Computed values

compound & space group & system & theory & remark & core-level Cu 2p binding-energy shift (relative to Cu on Hf's site at charge -3) [eV] \\
\hline
monoclinic hafnia & No. 14 & copper-indium pair (Cu$_\text{i}$–In$_\text{Hf}$), charge 0, atom: Cu with 5 O at 1.98 to 2.32 Å, 1 In at 2.46 Å and 2 Hf at 2.66 to 2.80 Å, part of the defect & PBEsol ΔSCF on r2SCAN geometries & such values missed their lab check, which had only other elements & 2.45 \\